Task: estimate the r2SCAN result for a two-dimensional crystal of MnBr₂ (manganese bromide) (fixed MnCl₂ cell).
Answer: lowest zone-centre optic mode frequency (negative when imaginary) 87.44 cm⁻¹

Q: What does PBEsol give for orthorhombic SbNbO₄ (Pna2₁) (-0.5% biaxial strain parallel to (001))?
A: The lowest zone-centre optic mode frequency (negative when imaginary) is 49.48 cm⁻¹, the average electronic part of the relative permittivity is 6.436 and the mean long-wavelength refractive index is 2.537.
In experiments on unstrained SbNbO4 (stibiocolumbite, Pna21), the refractive index is 2.4588 (single crystal, at 589 nm, greatest principal value).

Task: estimate the PBE result for rhombohedral BaTiO3 (R3m).
Answer: lowest zone-centre optic mode frequency (negative when imaginary) 157.3 cm⁻¹, average electronic part of the relative permittivity 5.515, mean long-wavelength refractive index 2.349 and double refraction (n_e − n_o) -0.146
In the lab, BaTiO3 (P4mm) shows an electronic permittivity of 5.8 (square of refractive index) and a size of the birefringence of 0.07 (single crystal). In the lab, BaTiO3 (cubic) shows a refractive index of 2.42 (single crystal, above 130 C).

Q: What does PBEsol give for cubic LaSrAlTiO₆ (F4̄3m)?
A: The lowest zone-centre optic mode frequency (negative when imaginary) is -134.2 cm⁻¹, the average electronic part of the relative permittivity is 5.235, the mean long-wavelength refractive index is 2.288 and the double refraction (n_e − n_o) is 0.000.

Q: What does SevenNet-l3i5 (machine-learned potential) give for SrCaRu2O6 (Imm2)?
A: The lowest zone-centre optic mode frequency (negative when imaginary) is 31.39 cm⁻¹.

Task: estimate the PET-OMAD-S (machine-learned potential) result for tetragonal BaTi₂SnS₆ (P4/mmm).
Answer: lowest zone-centre optic mode frequency (negative when imaginary) -131.4 cm⁻¹

Q: What does SevenNet-l3i5 (machine-learned potential) give for monoclinic Sr₂MgB₂S₆ (C2/m)?
A: The lowest zone-centre optic mode frequency (negative when imaginary) is 34.53 cm⁻¹.

Task: estimate the PET-OMAD-S (machine-learned potential) result for CoN (F-43m) (-2.4% uniaxial strain along [111]).
Answer: lowest zone-centre optic mode frequency (negative when imaginary) 620.6 cm⁻¹

Q: What does SevenNet-l3i5 (machine-learned potential) give for rhombohedral ordered Mg₀.₅Zn₀.₅SiO₃ (R3)?
A: The lowest zone-centre optic mode frequency (negative when imaginary) is 152.6 cm⁻¹.

Task: estimate the revPBE result for hexagonal Na₂LiAsO₄ (P6̄m2).
Answer: lowest zone-centre optic mode frequency (negative when imaginary) 105.0 cm⁻¹

Q: What does PBE give for tetragonal ordered Ta₀.₅Nb₀.₅N (P4/mmm)?
A: The lowest zone-centre optic mode frequency (negative when imaginary) is -253.4 cm⁻¹.

Q: What does MACE-MPA-0 (machine-learned potential) give for rhombohedral CaMgPt₃O₈ (R3m)?
A: The lowest zone-centre optic mode frequency (negative when imaginary) is 124.2 cm⁻¹.

Task: estimate the PBEsol result for CuSbSe2 (R-3m).
Answer: lowest zone-centre optic mode frequency (negative when imaginary) 45.97 cm⁻¹

Task: estimate the optB88-vdW result for orthorhombic BN (boron nitride) (Fmm2) (biaxially strained by -3.6% in the (010) plane, cell otherwise fixed).
Answer: lowest zone-centre optic mode frequency (negative when imaginary) 680.7 cm⁻¹

Q: What does r2SCAN give for orthorhombic HfSi (hafnium monosilicide) (Cmmm)?
A: The lowest zone-centre optic mode frequency (negative when imaginary) is 92.55 cm⁻¹.

Q: What does MACE-MPA-0 (machine-learned potential) give for a sheet of GeBi2Te4?
A: The lowest zone-centre optic mode frequency (negative when imaginary) is 25.48 cm⁻¹.

Task: estimate the SevenNet-0 (machine-learned potential) result for WC-type molybdenum mononitride (-2% biaxial strain parallel to (101̄0)).
Answer: lowest zone-centre optic mode frequency (negative when imaginary) 234.9 cm⁻¹

Task: estimate the r2SCAN+rVV10 result for CaSe2 (I4/mmm) (+1% uniaxial strain along [001]).
Answer: lowest zone-centre optic mode frequency (negative when imaginary) 31.76 cm⁻¹

Q: What does LDA give for trigonal CaZrO₃ (calcium zirconate) (P3m1) (biaxially strained by +2% in the (0001) plane, cell otherwise fixed)?
A: The lowest zone-centre optic mode frequency (negative when imaginary) is 164.7 cm⁻¹, the average electronic part of the relative permittivity is 4.670, the mean long-wavelength refractive index is 2.161 and the double refraction (n_e − n_o) is -0.074.
As measured, unstrained CaZrO3 (orthorhombic perovskite, Pnma) has a refractive index of 2.05 (at 589 nm, least principal value).

Task: estimate the PBE result for AlNbO4 (P-4m2).
Answer: lowest zone-centre optic mode frequency (negative when imaginary) 49.81 cm⁻¹, average electronic part of the relative permittivity 6.115, mean long-wavelength refractive index 2.473 and double refraction (n_e − n_o) -0.374

Task: estimate the r2SCAN result for Sc4GaN5 (I4/mmm).
Answer: lowest zone-centre optic mode frequency (negative when imaginary) -85.16 cm⁻¹

Q: What does PBEsol give for a two-dimensional crystal of AlBAs₂?
A: The lowest zone-centre optic mode frequency (negative when imaginary) is -88.02 cm⁻¹.

Task: estimate the Stillinger-Weber (force field) result for Cd5S4Se (Cm).
Answer: lowest zone-centre optic mode frequency (negative when imaginary) 88.29 cm⁻¹

Task: estimate the rigid-ion Morse (force field) result for Mg2ZrTiO6 (Fm-3m).
Answer: lowest zone-centre optic mode frequency (negative when imaginary) -249.5 cm⁻¹

Q: What does MACE-MPA-0 (machine-learned potential) give for MnCoB2 (Pmn21)?
A: The lowest zone-centre optic mode frequency (negative when imaginary) is 172.2 cm⁻¹.

Task: estimate the WC result for cubic LiCd (Fd3̄m) (fixed LiAl cell).
Answer: lowest zone-centre optic mode frequency (negative when imaginary) 159.7 cm⁻¹

Q: What does SevenNet-l3i5 (machine-learned potential) give for tetragonal NiO (nickel(II) oxide) (P4₂/mmc) (+2% strain along [100], no Poisson relaxation)?
A: The lowest zone-centre optic mode frequency (negative when imaginary) is 113.8 cm⁻¹.

Task: estimate the PBEsol result for TaWC2 (P4/mmm) (-1.5% biaxial strain in the (001) plane).
Answer: lowest zone-centre optic mode frequency (negative when imaginary) 113.0 cm⁻¹

Q: What does LDA give for a two-dimensional crystal of ordered In₀.₅Ga₀.₅S₀.₅Se₀.₅ (both in-plane lattice constants changed by +1.5%)?
A: The lowest zone-centre optic mode frequency (negative when imaginary) is 51.96 cm⁻¹.

Q: What does PET-OMAD-S (machine-learned potential) give for TaNbW2 (F-43m) (at 6 GPa)?
A: The lowest zone-centre optic mode frequency (negative when imaginary) is 153.3 cm⁻¹.

Q: What does SevenNet-0 (machine-learned potential) give for GaAs (gallium arsenide) (-2% biaxial strain parallel to (001))?
A: The lowest zone-centre optic mode frequency (negative when imaginary) is 220.2 cm⁻¹.

Q: What does MACE-MPA-0 (machine-learned potential) give for KI (P63/mmc) (at 1 GPa)?
A: The lowest zone-centre optic mode frequency (negative when imaginary) is 52.13 cm⁻¹.